Simulation summary

| crystal | symmetry | system | method | remark | energy of defect formation with the Fermi level at the gap centre [eV] |
|---|---|---|---|---|---|
| LaSbS2Br2 | P2_1/c, No. 14 | Sn(Sb), 4e (0.23, 0.66, 0.95), under optimal growth conditions for forming this defect | r²SCAN+rVV10 with HSE06 band edges | further charges may be stable | 0.29 |
| AlCa3P3 | Pnma, No. 62 | H(i), growth conditions most conducive to defect formation | r²SCAN with HSE06 band edges | - | 0.97 |
| BeZn3S4 | I-42m, No. 121 | Be(Zn), Wyckoff 4d, x = 0, y = 0.5, z = 0.25, most favourable chemical potentials for this defect | r²SCAN with HSE06 band edges | - | 0.12 |
| cubic BaF2 | Fm-3m, No. 225 | v(F), growth conditions most conducive to defect formation | r²SCAN with HSE06 band edges | - | -2.04 |